formula; space group; system; experiment; method; result
NiFeO₃; R3; -; -; r2SCAN; magnetization M 0.40 μB per atom
RaBa₂ScS₄Cl; I4/mcm; -; -; r2SCAN; calculated smallest valence-to-conduction band separation at the same k-point 2.95 eV
Ba₂CoNbO₆; Fm3̄m; -; -; PBEsol, Reuss's bound at 300 K; bulk modulus in the Reuss approximation at 300 K calculated with the PBEsol functional 169 GPa
MnFe₂TcO₆; R3; -; -; r2SCAN+U; E_f -1.79 eV per atom
Rb2CoPdF6; Fm-3m; -; -; r2SCAN+U; crystallographic density Dx 5.01 g/cm^3
La₂NiVO₆; P6₃/mmc; -; -; r2SCAN+rVV10; calculated smallest valence-to-conduction band separation at the same k-point 0.13 eV
corundum-type Cr₂O₃; -; -; formation enthalpy -1139.7 kJ/mol, or -2.3624 eV/atom (298 K); r2SCAN; E_f -2.44 eV per atom
CsAgHg2I6; P1; no spin; -; r2SCAN+rVV10; average volume per atom 40.8 Å³/atom